Computed values

Crystal; Case; Method; Remark; Reaction enthalpy at 298 K [kJ/mol]
the gas-phase reaction cyclo[C(CH3)CH2CH2CH2CH] → cyclo[C(CH3)CH2CH2CHCH] + H; -; CCSD(T)//PBE0-D3(BJ); not checked against measurements; 352.8
abstraction SiF4(g) + CH3(g) → SiF3(g) + CH3F(g); -; r²SCAN-D4//ωB97X-D3(BJ); -; 223.0
gas-phase reaction Al(CH3)3 + Si(NH2)(OSiH3)3 → Al(NHSi(OSiH3)3)(CH3)2 + CH4; "second reactant: a molecular model of an amino group on oxide; surface modeled: silicon oxynitride"; r²SCAN-D4//ωB97X-D3(BJ); "not checked against measurements; the new group bends back onto the metal, which a surface may not allow"; -124.1
gas-phase ligand exchange between SnCl2 and Al(CH3)3 to form Sn(CH3)Cl and Al(CH3)2Cl; -; r²SCAN-D4//ωB97X-D3(BJ); not checked against measurements; -13.2